Compound	Space group	Method	Average distance from the Hg site to its 10 nearest neighbors [angstrom]
monoclinic Hg₃MgSr₂	Cm	r²SCAN	3.327